DFT results

Within the RPA on a second structure type (on r2SCAN's orbitals), wurtzite MgTe is found to have a relative energy of the rocksalt phase in the random-phase approximation of 50 meV atom⁻¹.